interstitial boron at the commensurate interface between C54-phase TiSi2(001) and titanium-terminated TiN(111) (one solute per 1.38 nm² of interface, 7:19 surface-cell match, rotation angle 4.2°, TiN under -3.1% and -3.6% in-plane strain, a shortest, c longest) was studied in r²SCAN (remark: not checked against measurements; an idealized interface, with no sites tried inside the TiN; may not be fully relaxed; the host has moments that may be an artifact; the interface was relaxed in a higher electronic state; the conductor would break within itself first), where its free-surface segregation energy from an interstitial site in bulk TiSi2 (negative if bound) (solute on the TiSi2 fracture surface) equals -1.12 eV.